HISS run on β-SiC, point defect Co_Si, μ_tot(q = 0) = 1 μB, μ_tot(q = -1) = 2 μB, q = -1 in a metastable atomic configuration (remark: such values missed their lab check) finished: 0 K emission peak width (FWHM) for capture of a CBM electron by the 0 charge state = 0.38 eV, emission FWHM at 0 K for hole capture in charge state -1 = 0.36 eV